Simulation summary

* gas-phase DEA reaction ZrCl(OH)3 + e⁻ → Zr(OH)3 + Cl⁻: r2SCAN-D4//ωB97X-D3(BJ) (remark: not checked against measurements) thermochemical threshold at 0 K 1.57 eV
* gas-phase EI fragmentation pathway GaF2(OH) + e⁻ → GaF(OH) + F⁺ + 2e⁻: CCSD(T)//ωB97X-D3(BJ) (remark: not checked against measurements) thermochemical threshold at 0 K 22.67 eV
* gas-phase dissociative electron attachment e⁻ + SiMe3(OPh) → SiMe2(OPh) + CH3⁻: PBE0-D3(BJ)//ωB97X-D3(BJ) (remark: not checked against measurements) thermochemical threshold at 0 K 3.90 eV
* gas-phase electron-impact dissociative ionization e + PtOF2 → PtOF⁺ + F + 2e: PBE0-D3(BJ)//ωB97X-D3(BJ) (remark: not checked against measurements) thermochemical threshold at 0 K 13.53 eV
* the gas-phase dissociative electron attachment e⁻ + WOCl4(SMe2) → WOCl3(SMe2)⁻ + Cl: PBE0-D3(BJ)//ωB97X-D3(BJ) (remark: not checked against measurements) thermochemical threshold at 0 K 0.60 eV
* electron-impact fragmentation of CH2FCF3 gas into a rearranged CF3CH2⁺ cation and the atomic anion F⁻, parent molecule: 1,1,1,2-tetrafluoroethane: CCSD(T)//ωB97X-D3(BJ) (remark: not checked against measurements) thermochemical threshold at 0 K 10.37 eV
* the gas-phase dissociative electron attachment e⁻ + CH3F → CH2F⁻ + H: ωB97M-V//ωB97X-D3(BJ) (remark: not checked against measurements) thermochemical threshold at 0 K 4.05 eV
* gas-phase ion-pair formation e⁻ + Hf(NEtMe) → Hf⁺ + NEtMe⁻ + e⁻: PBE0-D3(BJ)//ωB97X-D3(BJ) (remark: not checked against measurements; an atom's spin-orbit lowering may be too small) thermochemical threshold at 0 K 9.93 eV
* gas-phase dissociative electron attachment e⁻ + Si(CH2Ph)Cl3 → Si(CH2Ph)Cl2⁻ + Cl: r2SCAN-D4//ωB97X-D3(BJ) (remark: not checked against measurements) thermochemical threshold at 0 K 2.42 eV
* gas-phase DEA channel Rh(OH)3 + e⁻ → Rh(OH)2⁻ + OH: B2GP-PLYP-D3(BJ)//ωB97X-D3(BJ) (remark: not checked against measurements) thermochemical threshold at 0 K 0.81 eV
* the gas-phase dissociative ionization e⁻ + Nb(NtBu)(NEt2) → Nb(NEt2)⁺ (rearranged) + NtBu + 2 e⁻: ωB97M-V//ωB97X-D3(BJ) (remark: not checked against measurements; a ground state's spin is unsure) thermochemical threshold at 0 K 10.62 eV
* gas-phase ion-pair formation e⁻ + GaMe2(NH2) → GaMe(NH2)⁺ + CH3⁻ + e⁻: PBE0-D3(BJ)//ωB97X-D3(BJ) (remark: not checked against measurements) thermochemical threshold at 0 K 9.52 eV
* dissociative ionization of gaseous MoI by electron impact to give Mo + I⁺ + 2 e⁻: B2GP-PLYP-D3(BJ)//ωB97X-D3(BJ) (remark: not checked against measurements; includes a large, rough spin-orbit shift) thermochemical threshold at 0 K 13.00 eV
* gas-phase EI fragmentation pathway TeO2Br + e⁻ → TeO2 + Br⁺ + 2e⁻: CCSD(T)//ωB97X-D3(BJ) (remark: not checked against measurements) thermochemical threshold at 0 K 12.24 eV
* gas-phase dissociative ionization e⁻ + Ru(EtCp)Me → Ru(EtCp) + CH3⁺ + 2 e⁻: r2SCAN-D4//ωB97X-D3(BJ) (remark: not checked against measurements) thermochemical threshold at 0 K 13.09 eV
* the gas-phase ion-pair formation e⁻ + SiH3(NCO) → SiH2(NCO)⁺ + H⁻ + e⁻: B2GP-PLYP-D3(BJ)//ωB97X-D3(BJ) (remark: not checked against measurements) thermochemical threshold at 0 K 10.84 eV
* the gas-phase dissociative ionization e⁻ + Me2S → CH3SCH2 + H⁺ + 2 e⁻, parent molecule: dimethyl sulfide: B2GP-PLYP-D3(BJ)//ωB97X-D3(BJ) (remark: not checked against measurements) thermochemical threshold at 0 K 17.45 eV
* gas-phase ion-pair formation e⁻ + MoCl(NCMe)2 → MoCl(NCMe)⁻ + MeCN⁺ + e⁻, NCMe: acetonitrile: PBE0-D3(BJ)//ωB97X-D3(BJ) (remark: not checked against measurements) thermochemical threshold at 0 K 11.30 eV
* gas-phase DEA reaction WF3Cl2 + e⁻ → WF3Cl + Cl⁻: PBE0-D3(BJ)//ωB97X-D3(BJ) (remark: not checked against measurements; a ground state's spin is unsure) thermochemical threshold at 0 K 0.02 eV
* gas-phase DEA reaction BI2 + e⁻ → BI + I⁻: CCSD(T)//ωB97X-D3(BJ) (remark: not checked against measurements) thermochemical threshold at 0 K -0.96 eV
* the gas-phase dissociative electron attachment e⁻ + SnH(CF3) → SnH⁻ + CF3: ωB97M-V//ωB97X-D3(BJ) (remark: not checked against measurements) thermochemical threshold at 0 K 1.32 eV
* the gas-phase ion-pair formation e⁻ + CoCl(CO)2 → Co(CO)2⁺ + Cl⁻ + e⁻: r2SCAN-D4//ωB97X-D3(BJ) (remark: not checked against measurements) thermochemical threshold at 0 K 7.66 eV
* electron-induced dipolar dissociation of gaseous WOF4(AsH3) into O⁻ and WF4(AsH3)⁺: B2GP-PLYP-D3(BJ)//ωB97X-D3(BJ) (remark: not checked against measurements) thermochemical threshold at 0 K 13.67 eV
* gas-phase dissociative electron attachment e⁻ + SiHEt → SiH + C2H5⁻: PBE0-D3(BJ)//ωB97X-D3(BJ) (remark: not checked against measurements) thermochemical threshold at 0 K 3.27 eV
* gas-phase dissociative ionization e⁻ + CH2tBu → tBu + CH2⁺ + 2 e⁻, parent molecule: neopentyl radical: PBE0-D3(BJ)//ωB97X-D3(BJ) (remark: not checked against measurements) thermochemical threshold at 0 K 14.38 eV
* gas-phase DEA reaction CH2NH2 + e⁻ → NH2CH + H⁻, parent molecule: aminomethyl radical: PBE0-D3(BJ)//ωB97X-D3(BJ) (remark: not checked against measurements) thermochemical threshold at 0 K 2.67 eV
* gas-phase electron-impact dissociative ionization e + RuF2(OH) → RuF(OH)⁺ + F + 2e: PBE0-D3(BJ)//ωB97X-D3(BJ) (remark: not checked against measurements; a ground state's spin is unsure) thermochemical threshold at 0 K 12.92 eV
* gas-phase DEA reaction AsO2Br + e⁻ → AsO2 + Br⁻: ωB97M-V//ωB97X-D3(BJ) (remark: not checked against measurements) thermochemical threshold at 0 K -1.25 eV
* gas-phase ion-pair formation e⁻ + AlCl(SMe) → Al(SMe)⁺ + Cl⁻ + e⁻: B2GP-PLYP-D3(BJ)//ωB97X-D3(BJ) (remark: not checked against measurements) thermochemical threshold at 0 K 7.96 eV
* gas-phase DEA reaction SnFCl3 + e⁻ → SnFCl2 + Cl⁻: PBE0-D3(BJ)//ωB97X-D3(BJ) (remark: not checked against measurements) thermochemical threshold at 0 K -0.03 eV
* electron-induced dipolar dissociation of gaseous CH2FCH2 into H⁻ and C2H3F⁺, parent molecule: 2-fluoroethyl radical: ωB97M-V//ωB97X-D3(BJ) (remark: not checked against measurements) thermochemical threshold at 0 K 10.68 eV
* gas-phase ion-pair formation e⁻ + ZrCpH2 → ZrH2⁺ + Cp⁻ + e⁻: PBE0-D3(BJ)//ωB97X-D3(BJ) (remark: not checked against measurements) thermochemical threshold at 0 K 9.89 eV